O at an interstitial site in amorphous In-Ga oxide (In:Ga = 1:1 at. ratio), at a site where it rests at charge 0 as a peroxide ion, with O bonded to Ga at 1.96 Å, Ga at 2.01 Å, and O bonded to Ga at 1.89 Å by r2SCAN (remark: a learned potential made the glass; not checked against measurements, and a related check on crystals missed; a single hole may be bound too weakly; one site in one model) => effective electron correlation energy (U) -0.19 eV